Computed values

Crystal, Space group, Case, Functional, Remark, Result
PbAg2GeS3Se, No. 4, -, PET-OMat-S (machine-learned potential), without LO-TO splitting, highest optical phonon frequency at Γ 367 1/cm
Sb4S3Se2Te, No. 156, -, r2SCAN, doubtful: it includes the strain energy of another functional's geometry, E_f -0.22 eV atom⁻¹
L12 TiPd3, Pm-3m, -1.2% uniaxial strain along [111], HSE06, -, "electronic DOS in a window of about ±0.2 eV centered on the Fermi energy 0.246 states/eV per atom; ⟨vF⟩ 4.085 10⁵ m/s; elastic strain energy 2.379 meV/atom; uniaxial stress (+ tensile, − compressive) -3.568 GPa"
Mg4SSe3, No. 25, -, BLYP+D3(BJ), doubtful, reciprocal of the direction-averaged inverse hole effective mass 0.910 m_e
MgYAu2, No. 194, -, HSE06, -, computed E_gap 0.00 eV
GdSc2ZnN, No. 123, -, HSE06, -, net spin moment 1.46 μB/atom
Co2Ni3Si10, Immm, -1.2% biaxial strain in the (001) plane, r2SCAN, -, cell parameter a 3.730 Å; cell length b 5.268 Å; c 19.05 Å; D_calc 5.101 g/cc; average nearest-neighbour interatomic distance 2.278 Å; smallest first-neighbour distance of silicon 2.261 Å
Co8Pt, I4/mmm, -, r2SCAN, -, net spin moment 1.67 μB/atom
Rb4K8SbAsBi2, No. 44, at 4 GPa, WC, -, computed direct band gap 0.551 eV
MgFePd6, P4/mmm, -1% biaxial strain in the (001) plane, PET-OMat-S (machine-learned potential), -, elastic strain energy 1.245 meV/atom; ⟨σ∥⟩ (tension positive) -1.358 GPa
titanium dichloride, No. 42, -0.5% biaxial strain in the (010) plane, PET-OMat-S+D3(BJ) (machine-learned potential), -, elastic strain energy 0.459 meV/atom; ⟨σ∥⟩ (tension positive) -0.780 GPa
ThBi, R-3m, -, r2SCAN-L, -, electronic DOS in a window of about ±0.4 eV centered on the Fermi energy 1.124 states/eV per atom
Zr5W2, No. 166, -, HISS, -, mean atomic volume 21.0 Å3/atom
SmIr3B, No. 221, -1.5% biaxial strain in the (001) plane, PBEsol+U+SOC, -, net spin moment 0.99 μB/atom
Hf4Mo, No. 166, -, BLYP, -, electronic DOS in a window of about ±0.2 eV centered on the Fermi energy 0.861 states/eV per atom
Co5Ir, P4/mmm, -, LDA, doubtful: it includes the strain energy of another functional's geometry, E_f 0.12 eV atom⁻¹